DFT results

Formula, Symmetry, Theory, Remark, Volume [Å3/atom]
CoNi3, #44, r2SCAN, -, 10.6
TiV3O8, C222, r2SCAN, -, 11.0
CdSiPAs, Cc, HSE06, -, 22.6
TiCoNi4Al4, #8, EAM (force field), -, 13.5
La5TlS4, #87, SOGGA, -, 25.9
FeNb2TeS5, Cm, rVV10, -, 21.0
Hf3Ta2AlC2, Cm, PBEsol, -, 15.8
LiNi2Si, Fm-3m, r2SCAN+rVV10, -, 10.2
BaMgS2, #62, r2SCAN, -, 26.4
Cu2ZnAlTe4, #42, r2SCAN, -, 27.1
Sc2MnRh3, P-3m1, r2SCAN, -, 15.6
Sc4Sb3AsO12, #160, r2SCAN, -, 14.7
YRhGa, #62, PET-OMAD-S (machine-learned potential), -, 18.3
RhPt8, I4/mmm, HISS, -, 14.8
MgBeSn2As4, I-4, PET-MAD-S 1.6 (machine-learned potential), -, 24.9
Ta2CN, #187, PBEsol, -, 10.9
Ag2CuAl2, #166, MACE-MPA-0 (machine-learned potential), -, 15.8
V2MoGe2, P4/mbm, LDA, -, 13.8
AgGaP2S6, #5, r2SCAN+D3(BJ), -, 20.4
In2Al2GaP3S3, Pmm2, r2SCAN, -, 23.2
Ta6SnPb, #210, r2SCAN, -, 18.8
CdMg3Zn2Te6, #8, PBEsol, -, 31.7
Ta5NbSi4, P4/m, PET-OMAD-S (machine-learned potential), -, 15.5
YSc3CNS2, #12, r2SCAN+D3(BJ), -, 15.5
LaY5P2As4, C2/m, PET-OMat-S (machine-learned potential), -, 24.9
AgAu5In4Sb4, P-1, r2SCAN, -, 24.1
SrIr2Si2, #69, PBEsol, doubtful: it relaxed to a cell whose proportions differ from the given one's by over 8%, 17.4
ScGeTe, #129, r2SCAN, -, 22.3
K2SrCr2O8, #166, HSE06, -, 15.2
K2TlPO4, #121, HSE06, -, 18.2
TiNbAl6, #12, PBEsol, -, 15.6
MgZn2Se2Te, #8, HSE06, -, 26.1